* Cu3 Ge2 Ni4 in #164: MACE-MPA-0 (machine-learned potential) polycrystalline shear modulus in the Voigt-Reuss-Hill approximation 31.34 GPa, Young's modulus E in the Hill approximation 88.33 GPa, elastic modulus C11 258.6 GPa, elastic modulus C12 140.7 GPa, elastic modulus C13 102.3 GPa, elastic modulus C33 254.0 GPa
* As4 Ge1 Hf1 Sn2 in #8: DFT-r2SCAN E_form -0.1 eV/atom
* Ba3 Fe1 Nb2 O9 in #164: DFT-r2SCAN lowest zone-center optical phonon frequency (negative if imaginary) 81.83 1/cm
* Ge1 Ir2 Zn1 in #123: DFT-r2SCAN ρ_calc 15.66 g/cm³, mean NN distance 2.608 Å, a 3.022 Å, lattice parameter c 6.067 Å, mean distance d_avg of the 8 nearest atoms from the Ge site 2.596 Å
* C6 Hf2 Mo1 Ta3 in #164: DFT-PBEsol (remark: without LO-TO splitting) ω_max(Γ) 699 1/cm
* C1 N1 Nb2 Ta2 in #156, (11-20) biaxial strain, ε = -1%: DFT-r2SCAN lowest zone-center optical phonon frequency (negative if imaginary) 73.47 1/cm
* Hf1 Mo1 Se2 Te2 in #156: r2SCAN+rVV10 (remark: without LO-TO splitting) ω_max(Γ) 256 1/cm
* Ag4 Br5 Na1 in #139, (001) biaxial strain, ε = +0.8%: DFT-HSE06 computed band-gap energy 2.3 eV